Compound, Symmetry, Case, Theory, Remark, Result
cubic BN, -, "O_N-H_i pair, charge +1, spin 1/2, about C3v symmetry, nucleus: N with 4 B at 1.52 to 1.58 Å, 3.26 Å from the atom with the most spin, mean of 3 alike", DFT-HSE06, this charge is never the stable one, ¹⁴N Fermi contact hyperfine constant 0.55 MHz; dipolar hyperfine coupling T of ¹⁴N (A∥ = A_iso + 2T) 0.28 MHz; CQ(¹⁴N) -0.44 MHz; EFG asymmetry parameter η 0.59; spin-up minus spin-down electron count in the atom's Voronoi cell 0.003 electrons; site-projected net spin of p character (PAW sphere) 0.001 electrons
wurtzite GaN, P63mc, "Ge on Ga's site next to Li on Ga's site, charge 0, spin 1/2, about Cs symmetry, nucleus: N with 3 Ga at 1.94 Å, with the most spin", DFT-HSE06, -, ¹⁴N Fermi contact hyperfine constant 29.0 MHz; dipolar hyperfine coupling T of ¹⁴N (A∥ = A_iso + 2T) 36.7 MHz; CQ(¹⁴N) 4.41 MHz; EFG asymmetry parameter η 0.00; spin-up minus spin-down electron count in the atom's Voronoi cell 0.794 electrons; PAW-sphere s spin population of the atom 0.020 electrons
2H-AlN, -, "Zn_Al, charge +1, spin 1, about Cs symmetry, nucleus: N with 3 Al at 1.86 to 1.91 Å and 1 Zn at 1.92 Å, 3.27 Å from the atom with the most spin, mean of 2 alike", DD-PBE0 on HSE06 geometries, -, ¹⁴N Fermi contact hyperfine constant 2.13 MHz; dipolar hyperfine coupling T of ¹⁴N (A∥ = A_iso + 2T) 3.77 MHz; CQ(¹⁴N) 1.77 MHz; spin-up minus spin-down electron count in the atom's Voronoi cell 0.176 electrons